{"compound": "cubic ordered In0.75Al0.25As", "space_group": "No. 215", "system": "Ag_i center, ordered alloy", "method": "hybrid DFT (HSE06)", "remark": "a lower state may be missing; this method missed its lab check", "highest stable charge q [e]": 1, "lowest stable defect charge state [e]": 0.00}